First-principles data

## SrMg5Se2S4 [C2]
DFT-LDA results
remark: doubtful: it includes the strain energy of another functional's geometry
ΔH_f: -1.6 eV per atom

## Au3 Cu1 Mg4 [R-3m, No. 166]
r2SCAN meta-GGA results
ΔH_f: -0.5 eV per atom

## Al1 Rh1 Ru1 Si1 [F-43m, No. 216]
vdW-DF3-opt1 results
remark: doubtful: it includes the strain energy of another functional's geometry
ΔH_f: -0.8 eV per atom

## Al4 Co2 Ir1 Rh1 [P4/mmm, No. 123]
BEEF-vdW results
ΔH_f: -0.8 eV per atom